First-principles data

When Cs2Tl2NiPdSe4 in Pmm2 (1/1 superlattice) is calculated with hybrid DFT (HSE06), the theoretical E_g is 1.07 eV. When Al4Se3STe2 in Cm is calculated with M11, the theoretical E_g is 7.94 eV. When NaLiB2C2 in P-3m1 (3 + 3 superlattice) is calculated with PBE0@PBE, the theoretical E_g is 2.46 eV. When Cd4MgHgSe4Te2 in Pmm2 (1/1 superlattice) is calculated with evGW0@PBEsol, the theoretical E_g is 0.85 eV. When 2H-TaS2 in P63/mmc is calculated with HSE06+D3(BJ), the theoretical E_g is 0.00 eV. We ran hybrid DFT (HSE06) on ordered Al0.5In0.5Se in Pmmm (3/3 superlattice) and found that its theoretical E_g is 0.00 eV. When fergusonite LuNbO4 is calculated with DD-PBE0, the theoretical E_g is 5.77 eV. When Zr4C in Pm-3m is calculated with HSE03, the theoretical E_g is 0.00 eV. We ran vdW-DF-C09 on TaTiCo6 in I4mm (1/1 superlattice) and found that its theoretical E_g is 0.00 eV. When BaRh3Pb2 in P6/mmm is calculated with PBEsol+DMFT, the theoretical E_g is 0.00 eV. When SnO in Pbcm is calculated with GW (G0W0 from r2SCAN), the theoretical E_g is 2.38 eV. Experiment gives SnO (P4/nmm) a band gap of 0.7 eV. We ran hybrid DFT (HSE06) on HfSb2 in P4/nmm and found that its theoretical E_g is 0.00 eV. We ran hybrid DFT (HSE06) on VCr2 in Fd-3m and found that its theoretical E_g is 0.00 eV. We ran DFT (r2SCAN) on AlB2-type YB2 and found that its theoretical E_g is 0.00 eV. In experiments on it, the band gap is 0 eV (metallic, no gap). When InBiTe2 in R-3m is calculated with DFT-LDA, the theoretical E_g is 0.00 eV. We ran HISS on Gd2VAsO8 in Pmma (2 + 2 superlattice) and found that its theoretical E_g is 5.68 eV.